Within OFR2, Ca$_2$MgPAs (Cmc2$_1$) is found to have a computed smallest direct gap of 1.720 eV.
Within PBEsol, CdZn$_2$STe$_2$ (I-4m2) (+1.5% [001] uniaxial strain) is found to have a computed smallest direct gap of 0.707 eV.